RPBE//rev-vdW-DF2 run on cyclo[C(C(CH2)(CH3))CHCHC(CH3)CHCH]_ad + O_ad → cyclo[C(C(CH)(CH3))CHCHC(CH3)CHCH]_ad + OH_ad on the (0001) surface of Ru finished: activation barrier from reactants adsorbed at infinite separation = 1.56 eV
rev-vdW-DF2 run on reaction Ir(acac)(CO)2* + O* → Ir(acac)(CO)* + CO2* on Ir(211), acac: acetylacetonate (remark: this method missed its lab check; only an estimate, as no saddle converged) finished: activation barrier from reactants adsorbed at infinite separation = 1.84 eV